Calculated properties

r²SCAN+rVV10 predicts that ordered Ta0.75Nb0.25S2 (space group R-3m) has an interband ε2 (3 eV) of 2.9 and an interband ε2 (5 eV) of 6.3. r2SCAN gives CaNiZn (space group P63/mmc) an interband ε2 (0.5 eV) of 33, an interband ε2 (0.75 eV) of 9.9, an interband ε2 (1 eV) of 13, an interband ε2 (1.25 eV) of 23, an interband ε2 (1.5 eV) of 21 and an interband ε2 (2 eV) of 15. r2SCAN gives Mg6Rh5Ga (space group Immm) an interband ε2 (3 eV) of 7.9 and an interband ε2 (5 eV) of 5.6. r2SCAN predicts that Au4In3Si (space group Pmm2) has an interband ε2 (0.5 eV) of 162, an interband ε2 (0.75 eV) of 90, an interband ε2 (1 eV) of 53, an interband ε2 (1.25 eV) of 46, an interband ε2 (1.5 eV) of 36 and an interband ε2 (2 eV) of 22.